reaction Ru(chd)(CO)3* → Ru(chd)(CO)2* + CO* on Ru(10-11), chd: 1,3-cyclohexadiene by RPBE//rev-vdW-DF2 (remark: no saddle, as the path falls straight to the products; the top lies below the separated reactants or products) => E_a along the proposed path (from the adsorbed reactant) -0.01 eV, E_max of the proposed path vs. gas-phase reactant -1.58 eV